At the r²SCAN+rVV10 level, a single Ti adatom on suspended graphene containing a triple vacancy (at the site where it adsorbs) (remark: this method missed its lab check) shows an out-of-plane distance from the centre plane of the sheet of 0.01 Å.
According to r²SCAN+rVV10, an Cd adatom on suspended graphene with a double vacancy in which 4 of the edge carbons are substituted by O (at the site where it adsorbs) (remark: this method missed its lab check) has an out-of-plane distance from the centre plane of the sheet of 2.85 Å.
According to r²SCAN+rVV10, Fe adatom on porous free-standing graphene lacking one six-atom ring, the 6 dangling-bond edge atoms each capped by one H (transition-state structure for through-plane migration across the sheet) (remark: a lower path may be missing) has an out-of-plane distance from the centre plane of the sheet of 0.87 Å, a Bader charge of Fe of 0.45 e, a Hirshfeld magnetic moment of Fe of 3.85 μB, a spin moment of the whole cell (N↑ − N↓) of 4 μB, a nearest-neighbor Fe–H distance of 1.75 Å and a nearest-neighbor Fe–C distance of 2.10 Å.
According to r²SCAN+rVV10, one Ga atom on freestanding single-layer h-BN with an isolated B monovacancy (at the site where it adsorbs) (remark: this method missed its lab check) has an out-of-plane distance from the centre plane of the sheet of 0.68 Å.
At the r²SCAN+rVV10 level, one Al atom on free-standing monolayer 1H-MoS2 with Re in place of one Mo (where it lands) (remark: this method missed its lab check) shows an out-of-plane distance from the centre plane of the sheet of 3.26 Å.
According to r²SCAN+rVV10, Li adatom on free-standing 1H-MoS2 monolayer with a θ = 21.8° 5-7 tilt GB featuring S-S bonds (transition-state structure for through-plane migration across the sheet) has an out-of-plane distance from the centre plane of the sheet of 0.50 Å, a Bader charge of Li of 0.83 e, a nearest-neighbor Li–S distance of 2.22 Å, a nearest-neighbor Li–Mo distance of 2.48 Å and an energy cost of deforming the sheet of 0.57 eV.
According to r²SCAN+rVV10, Ni single atom on pristine GaS monolayer, free-standing (at the site where it adsorbs) (remark: this method missed its lab check) has an out-of-plane distance from the centre plane of the sheet of 2.19 Å.
At the r²SCAN+rVV10 level, one Ti atom on free-standing monolayer 1H-MoS2 with a vacancy of one Mo and all its six S neighbours (where it lands) (remark: this method missed its lab check) shows an out-of-plane distance from the centre plane of the sheet of 0.71 Å.
According to r²SCAN+rVV10, isolated Ga atom on substrate-free 1H-MoSe2 single layer with a through-thickness Se divacancy, one Se atom missing from each face at the same lateral site (transition-state structure for through-plane migration across the sheet) has an out-of-plane distance from the centre plane of the sheet of 0.00 Å, a Bader charge of Ga of -0.12 e, a Hirshfeld magnetic moment of Ga of 0.01 μB, a spin moment of the whole cell (N↑ − N↓) of 1 μB, a nearest-neighbor Ga–Mo distance of 2.31 Å and an energy cost of deforming the sheet of 3.64 eV.
According to r²SCAN+rVV10, one S atom on free-standing pristine monolayer 1H-WS2 (where it lands) has an out-of-plane distance from the sheet's midplane of 3.44 Å, a Bader charge on S of -0.14 e, a magnetic moment in the PAW sphere of S of 0.00 μB, a shortest distance from the guest S to the sheet's S of 1.93 Å, a maximum displacement d_max of any atom in the sheet of 0.06 Å and a magnetic moment from the integrated net spin density of 0.00 μB.
According to rev-vdW-DF2, one In atom on free-standing monolayer 1H-TaS2 with two S vacancies, one in each face and as close as they can be (where it lands) (remark: the same calculation in r2SCAN+rVV10 missed its lab check) has an out-of-plane distance from the centre plane of the sheet of 2.99 Å.
According to r²SCAN+rVV10, single tungsten atom on free-standing monolayer 1H-MoS2 with O in place of both S atoms of one column (transition-state structure for through-plane migration across the sheet) has an out-of-plane distance from the centre plane of the sheet of 0.94 Å, a Bader charge of W of 1.55 e, a Hirshfeld magnetic moment of W of 0.00 μB, a spin moment of the whole cell (N↑ − N↓) of 0 μB, a nearest-neighbor W–O distance of 1.88 Å and a nearest-neighbor W–S distance of 2.38 Å.
At the r²SCAN+rVV10 level, one rhodium atom on an unsupported 1T-TiS2 monolayer with two sulfur vacancies, one on each side, at the closest possible distance (at the site of strongest binding) shows an out-of-plane distance from the centre plane of the sheet of 0.69 Å, a Bader charge of Rh of -0.28 e, a Hirshfeld magnetic moment of Rh of 0.02 μB, a spin moment of the whole cell (N↑ − N↓) of 3 μB, a nearest-neighbor Rh–S distance of 2.30 Å and a nearest-neighbor Rh–Ti distance of 2.38 Å.
At the r²SCAN+rVV10 level, one Pb atom on free-standing monolayer 1H-MoS2 with a vacancy of one Mo and all its six S neighbours (where it lands) (remark: this method missed its lab check) shows an out-of-plane distance from the centre plane of the sheet of 0.01 Å.
According to r²SCAN+rVV10, single K atom on free-standing monolayer 1H-MoSe2 with a single Mo vacancy (transition-state structure for through-plane migration across the sheet) has an out-of-plane distance from the centre plane of the sheet of 1.81 Å, a Bader charge of K of 0.76 e, a Hirshfeld magnetic moment of K of 0.00 μB, a spin moment of the whole cell (N↑ − N↓) of 1 μB, a nearest-neighbor K–Se distance of 2.73 Å and an energy cost of deforming the sheet of 2.38 eV.
At the r²SCAN+rVV10 level, Sr on free-standing graphene with a 21.8° tilt GB (5-7 defects) (transition-state structure for through-plane migration across the sheet) shows an out-of-plane distance from the centre plane of the sheet of 0.06 Å, a Bader charge of Sr of 1.36 e, a Hirshfeld magnetic moment of Sr of 0.00 μB, a spin moment of the whole cell (N↑ − N↓) of 0 μB, a nearest-neighbor Sr–C distance of 2.04 Å and an energy cost of deforming the sheet of 10.86 eV.
At the r²SCAN+rVV10 level, one Mo atom on free-standing monolayer 1H-MoSe2 with one Mo vacancy (at its deepest site) shows an out-of-plane distance from the centre plane of the sheet of 0.00 Å, a Bader charge of Mo of 1.08 e, a Hirshfeld magnetic moment of Mo of 0.00 μB, a spin moment of the whole cell (N↑ − N↓) of 0 μB and a nearest-neighbor Mo–Se distance of 2.53 Å.
According to r²SCAN+rVV10, single Li atom on free-standing graphene with a C monovacancy whose 3 edge atoms are substituted by N (transition-state structure for through-plane migration across the sheet) has an out-of-plane distance from the centre plane of the sheet of 0.00 Å, a Bader charge of Li of 0.83 e, a Hirshfeld magnetic moment of Li of 0.00 μB, a spin moment of the whole cell (N↑ − N↓) of 0 μB, a nearest-neighbor Li–N distance of 1.62 Å and an energy cost of deforming the sheet of 0.58 eV.
At the r²SCAN+rVV10 level, Rh single atom on pristine InSe monolayer, free-standing (at the site of strongest binding) shows an out-of-plane distance from the centre plane of the sheet of 0.00 Å, a Bader charge of Rh of -0.56 e, a Hirshfeld magnetic moment of Rh of 0.50 μB, a spin moment of the whole cell (N↑ − N↓) of 1 μB, a nearest-neighbor Rh–In distance of 2.73 Å and a nearest-neighbor Rh–Se distance of 2.78 Å.
At the r²SCAN+rVV10 level, Pd single atom on pristine InSe monolayer, free-standing (transition-state structure for through-plane migration across the sheet) shows an out-of-plane distance from the centre plane of the sheet of 1.14 Å, a Bader charge of Pd of -0.25 e, a Hirshfeld magnetic moment of Pd of 0.00 μB, a spin moment of the whole cell (N↑ − N↓) of 0 μB, a nearest-neighbor Pd–In distance of 2.58 Å and a nearest-neighbor Pd–Se distance of 2.79 Å.
According to rev-vdW-DF2, isolated Mn atom on substrate-free 1H-NbS2 single layer with a through-thickness S divacancy, one S atom missing from each face at the same lateral site (transition-state structure for through-plane migration across the sheet) has an out-of-plane distance from the centre plane of the sheet of 0.02 Å, a Bader charge of Mn of -0.08 e, a Hirshfeld magnetic moment of Mn of 1.89 μB, a spin moment of the whole cell (N↑ − N↓) of 2.07 μB, a nearest-neighbor Mn–Nb distance of 2.22 Å and a nearest-neighbor Mn–S distance of 2.50 Å.
According to r²SCAN+rVV10, one Pt adatom on free-standing graphene with a V2(H)4 divacancy, i.e. one H bonded to each of the 4 rim atoms (transition-state structure for through-plane migration across the sheet) (remark: the highest hop lies on one face, not in the crossing) has an out-of-plane distance from the centre plane of the sheet of 1.71 Å, a Bader charge of Pt of 0.01 e, a Hirshfeld magnetic moment of Pt of 0.00 μB, a spin moment of the whole cell (N↑ − N↓) of 0 μB, a nearest-neighbor Pt–C distance of 1.97 Å and an energy cost of deforming the sheet of 1.30 eV.
According to r²SCAN+rVV10, single Y atom on free-standing monolayer 1H-WS2 with a single W vacancy (transition-state structure for through-plane migration across the sheet) has an out-of-plane distance from the centre plane of the sheet of 2.24 Å, a Bader charge of Y of 1.92 e, a Hirshfeld magnetic moment of Y of 0.03 μB, a spin moment of the whole cell (N↑ − N↓) of 1 μB, a nearest-neighbor Y–S distance of 2.44 Å and an energy cost of deforming the sheet of 1.46 eV.
According to r²SCAN+rVV10, one V atom on free-standing monolayer 1H-WSe2 with two Se vacancies, one in each face and as close as they can be (where it lands) (remark: this method missed its lab check) has an out-of-plane distance from the centre plane of the sheet of 1.87 Å.